bare θ-TaN(0001), ending in Ta, O atom (in C2H3O; bonded to C, and to 3 Ta of the surface) of reacted acetic acid (split into C2H3O (on Ta), O (on Ta) and H (on Ta)), at a coverage of 1.12/nm²
functional: PBEsol ΔSCF on r2SCAN+rVV10 geometries
remark: its lab check passed, but had no case like this; the surface is metastable, as it has a lower form; other products may be lower
O 1s core-level binding energy (CLBE, Fermi-level reference, aligned to one measured peak): 532.47 eV